Simulation summary

Compound; Symmetry; Functional; Remark; Formation energy [eV/atom]
Ru3Ga; I4/mmm; r2SCAN+rVV10; doubtful: it includes the strain energy of another functional's geometry; 0.00